calcium phosphide (Ca4P) (No. 221) / r²SCAN+rVV10 / P 3p orbital occupancy per atom: 5.0 / EF-referenced center of mass of the occupied P 3p partial DOS: -2.62 eV
lanthanum rhodium oxide (La6RhO12) (No. 148) / r2SCAN meta-GGA / La 5d orbital occupancy per atom: 1.1 / occupied La 5d band centre relative to the VBM: -1.85 eV / La 4f orbital occupancy per atom: 0.2 / occupied La 4f band centre relative to the VBM: -0.93 eV / Rh 4d orbital occupancy per atom: 6.5 / occupied Rh 4d band centre relative to the VBM: -4.44 eV
Li2NiGe3O8 (No. 212) / r²SCAN+U / O 2p orbital occupancy per atom: 5.1 / occupied O 2p band centre relative to the VBM: -3.03 eV
potassium chromium rhodium selenide (K3CrRh2Se6) (No. 12) / r2SCAN meta-GGA / Se 4p orbital occupancy per atom: 4.7 / occupied Se 4p band centre relative to the VBM: -2.68 eV
sodium lithium ruthenium oxide (NaLiRuO3) (No. 12) / r2SCAN meta-GGA / Ru 4d orbital occupancy per atom: 5.9 / occupied Ru 4d band centre relative to the VBM: -3.65 eV / O 2p orbital occupancy per atom: 5.0 / occupied O 2p band centre relative to the VBM: -4.23 eV
Mn5W(PO4)6 (P1) / r²SCAN+U / O 2p orbital occupancy per atom: 5.1 / occupied O 2p band centre relative to the VBM: -4.56 eV
rubidium ytterbium iodide (RbYbI3) (No. 62) / r²SCAN+rVV10 / Rb 4p orbital occupancy per atom: 6.0 / occupied Rb 4p band centre relative to the VBM: -12.91 eV / Yb 5d orbital occupancy per atom: 1.5 / Yb 4f orbital occupancy per atom: 14 / occupied Yb 4f band centre relative to the VBM: -0.06 eV / I 5p orbital occupancy per atom: 5.4
thallium copper fluoride (Tl3Cu2F7) (No. 139) / r²SCAN+U / Tl 6s orbital occupancy per atom: 1.9 / occupied Tl 6s band centre relative to the VBM: -2.29 eV / Tl 6p orbital occupancy per atom: 0.5 / occupied Tl 6p band centre relative to the VBM: -3.39 eV / Cu 3d orbital occupancy per atom: 9.1 / occupied Cu 3d band centre relative to the VBM: -3.47 eV
CoIrZn intermetallic (No. 107) / r2SCAN meta-GGA / Co 3d orbital occupancy per atom: 7.8 / EF-referenced center of mass of the occupied Co 3d partial DOS: -2.72 eV / Ir 5d orbital occupancy per atom: 8.2 / EF-referenced center of mass of the occupied Ir 5d partial DOS: -3.21 eV / Zn 3d orbital occupancy per atom: 10 / EF-referenced center of mass of the occupied Zn 3d partial DOS: -7.46 eV
copper palladium telluride (CuPd2Te2) (No. 72) / r2SCAN meta-GGA / Cu 3d orbital occupancy per atom: 9.7 / EF-referenced center of mass of the occupied Cu 3d partial DOS: -3.23 eV / Pd 4d orbital occupancy per atom: 9.3 / EF-referenced center of mass of the occupied Pd 4d partial DOS: -2.94 eV / Te 5s orbital occupancy per atom: 1.8 / EF-referenced center of mass of the occupied Te 5s partial DOS: -12.08 eV
europium bismuth niobium oxide (Eu2BiNbO6) (No. 12) / r2SCAN meta-GGA / Bi 6p orbital occupancy per atom: 1.3 / occupied Bi 6p band centre relative to the VBM: -6.78 eV / Nb 4d orbital occupancy per atom: 2.5 / occupied Nb 4d band centre relative to the VBM: -6.54 eV / O 2p orbital occupancy per atom: 4.8 / occupied O 2p band centre relative to the VBM: -5.24 eV
Mo3CrB4 (Imm2) / r2SCAN meta-GGA / Mo 4d orbital occupancy per atom: 5.1 / EF-referenced center of mass of the occupied Mo 4d partial DOS: -3.76 eV / Cr 3d orbital occupancy per atom: 5.0 / EF-referenced center of mass of the occupied Cr 3d partial DOS: -2.57 eV / B 2p orbital occupancy per atom: 2.5 / EF-referenced center of mass of the occupied B 2p partial DOS: -5.27 eV
C15H15MnN5O4 (P-1) / r²SCAN+rVV10 / Mn 3d orbital occupancy per atom: 5.2 / occupied Mn 3d band centre relative to the VBM: -1.62 eV / C 2p orbital occupancy per atom: 2.6 / occupied C 2p band centre relative to the VBM: -5.89 eV / O 2p orbital occupancy per atom: 4.7 / occupied O 2p band centre relative to the VBM: -4.29 eV
cesium lead fluoride (Cs6PbF8) (No. 148) / r2SCAN meta-GGA / Cs 5p orbital occupancy per atom: 5.9 / occupied Cs 5p band centre relative to the VBM: -6.44 eV / Pb 6s orbital occupancy per atom: 1.9 / occupied Pb 6s band centre relative to the VBM: -4.63 eV / Pb 6p orbital occupancy per atom: 0.7 / occupied Pb 6p band centre relative to the VBM: -2.93 eV
HfZrBi intermetallic (No. 107) / r2SCAN meta-GGA / Hf 5d orbital occupancy per atom: 3.0 / EF-referenced center of mass of the occupied Hf 5d partial DOS: -1.99 eV / Zr 4d orbital occupancy per atom: 3.2 / EF-referenced center of mass of the occupied Zr 4d partial DOS: -1.88 eV / Bi 6s orbital occupancy per atom: 1.6 / EF-referenced center of mass of the occupied Bi 6s partial DOS: -11.91 eV
copper manganese bromide (Cu5MnBr12) (No. 12) / r²SCAN+U+rVV10 / Cu 3d orbital occupancy per atom: 9.5 / occupied Cu 3d band centre relative to the VBM: -3.60 eV / Mn 3d orbital occupancy per atom: 5.2 / occupied Mn 3d band centre relative to the VBM: -3.34 eV / Br 4p orbital occupancy per atom: 5.4 / occupied Br 4p band centre relative to the VBM: -2.38 eV
Hf6IrSn intermetallic (No. 148) / r2SCAN meta-GGA / Hf 5d orbital occupancy per atom: 3.1 / EF-referenced center of mass of the occupied Hf 5d partial DOS: -1.94 eV / Ir 5d orbital occupancy per atom: 7.8 / EF-referenced center of mass of the occupied Ir 5d partial DOS: -3.43 eV / Sn 5s orbital occupancy per atom: 1.2 / EF-referenced center of mass of the occupied Sn 5s partial DOS: -8.39 eV
Y2PtAgGa4 (Amm2) / r2SCAN meta-GGA / Y 4d orbital occupancy per atom: 2.1 / EF-referenced center of mass of the occupied Y 4d partial DOS: -2.66 eV / Pt 5d orbital occupancy per atom: 8.9 / EF-referenced center of mass of the occupied Pt 5d partial DOS: -3.70 eV / Ag 4d orbital occupancy per atom: 9.6 / EF-referenced center of mass of the occupied Ag 4d partial DOS: -5.78 eV
cobalt manganese ruthenium oxide (CoMnRuO6) (No. 102) / r²SCAN+U / O 2p orbital occupancy per atom: 4.9 / EF-referenced center of mass of the occupied O 2p partial DOS: -4.27 eV
YSbF8 (P21/m) / r2SCAN meta-GGA / F 2p orbital occupancy per atom: 5.6 / occupied F 2p band centre relative to the VBM: -2.25 eV
C8H16CuN4O2 (No. 2) / r²SCAN+rVV10 / N 2p orbital occupancy per atom: 3.5 / occupied N 2p band centre relative to the VBM: -4.15 eV / H 1s orbital occupancy per atom: 0.7 / occupied H 1s band centre relative to the VBM: -5.65 eV / Cu 3d orbital occupancy per atom: 9.3 / occupied Cu 3d band centre relative to the VBM: -2.27 eV
P4S3I2 (I-42d) / r²SCAN+rVV10 / P 3p orbital occupancy per atom: 3.1 / S 3p orbital occupancy per atom: 4.3 / I 5p orbital occupancy per atom: 5.1 / occupied I 5p band centre relative to the VBM: -1.70 eV
palladium telluride (Pd2Te3) (No. 167) / r²SCAN+rVV10 / Pd 4d orbital occupancy per atom: 9.2 / EF-referenced center of mass of the occupied Pd 4d partial DOS: -3.67 eV / Te 5s orbital occupancy per atom: 1.9 / EF-referenced center of mass of the occupied Te 5s partial DOS: -11.69 eV / Te 5p orbital occupancy per atom: 4.1 / EF-referenced center of mass of the occupied Te 5p partial DOS: -3.43 eV
LaIrC (P42/mmc) / r2SCAN meta-GGA / C 2p orbital occupancy per atom: 3.3 / EF-referenced center of mass of the occupied C 2p partial DOS: -3.54 eV